DFT-PBEsol run on Al2Cu9Sc (C2/m, monoclinic), neutral oxygen at an interstitial site (O_i), 36-atom simulation cell finished: density of states within about 0.4 eV of the Fermi level = 0.390 states/eV per atom
TM run on RhNaSe2(11-20) slab (R-3m, rhombohedral), 9.4 Å slab finished: work function = 4.32 eV
B3PW91 run on ScLuH2O2Se2 (Pm, monoclinic) (remark: doubtful: it includes the strain energy of another functional's geometry) finished: energy of mixing from LuHOSe and ScHOSe in the P21/m structure = 7.012 meV/atom
DFT-r2SCAN run on Mn3Cs2Te4 (Ibam, orthorhombic), substitutional arsenic impurity at the tellurium site (As_Te), substitution level 1/16 (remark: not the ground state) finished: net spin moment of the cell = 59 μB, largest spin moment on one atom = 4.575 μB
DFT-r2SCAN run on AlGe2Sb (I-42d, tetragonal) finished: elastic constant C33 = 96.81 GPa, elastic constant C44 = 47.54 GPa, Poisson's ratio (Hill average) = 0.234, Vickers hardness (empirical estimate) = 5.745 GPa, longitudinal speed of sound in a polycrystal = 4.870 km/s, transverse speed of sound in a polycrystal = 2.870 km/s
DFT-PBEsol run on CsSnSb (P63mc), Bi substituting for Sb, 1 in 8 finished: substitution energy = 0.17 eV
HSE03 run on MgZnGeO4 (Cm) finished: calculated band gap = 2.93 eV
DFT-r2SCAN run on ZnCu2Zr2 (P4/mbm, tetragonal) finished: lattice constant a = 6.878 Å, lattice constant c = 3.573 Å
HISS run on Pt4Ti2HfSb4 (I-42m, tetragonal) finished: calculated widest gap near the Fermi level = 1.480 eV, calculated gap between filled and empty levels = 1.480 eV
r2SCAN+rVV10 run on defect chalcopyrite ZnGa2Se4 (I-4), Cd substituting for Zn, 1 in 5 (remark: doubtful: it includes the strain energy of another functional's geometry) finished: substitution energy = 0.24 eV
DFT-r2SCAN run on Al2NiSc(001) slab (Cmcm, orthorhombic), 13.3 Å slab finished: work function = 4.04 eV
DFT-HSE06 run on In5Sc3 (Cmmm, orthorhombic), neutral indium vacancy defect (Vac_In) (site 1 of 3), 32-atom simulation cell finished: density of states within about 0.4 eV of the Fermi level = 0.477 states/eV per atom
SOGGA run on Pt3SeTe5 (P31m, trigonal), neutral tellurium antisite on the platinum site (Te_Pt), 27-site supercell, all Δμ = 0 relative to the elemental phases (remark: doubtful: it relaxed to a cell whose proportions differ from the given one's by over 8%) finished: formation energy = 1.96 eV
DFT (LDA) run on Al3GaInSb5(010) slab (Imm2, orthorhombic), 4.4 Å slab finished: electron affinity = 4.04 eV
DFT-HSE06 run on AgAu4Ba2Si3 (C222, orthorhombic), substitutional germanium impurity at the silicon site (Ge_Si) (5-fold site), substitution level 1/9 finished: substitution energy = -0.22 eV
DFT-PBEsol run on In3La9C2 (P-3m1, trigonal), neutral nitrogen at an interstitial site (N_i), 28-site supercell, all Δμ = 0 relative to the elemental phases finished: formation energy = -2.88 eV